First-principles data

## GaAl3P4 (P-43m), Ir on Ga's site, an ordered alloy
HSE results
nearest-neighbor Ir-P distance (charge state +2): 2.26 angstrom
Ir off-site displacement, q = +2: 0.01 angstrom
nearest-neighbor Ir-P distance (charge state +1): 2.28 angstrom
Ir off-site displacement, q = +1: 0.08 angstrom
nearest-neighbor Ir-P distance (charge state 0): 2.31 angstrom
Ir off-site displacement, q = 0: 0.00 angstrom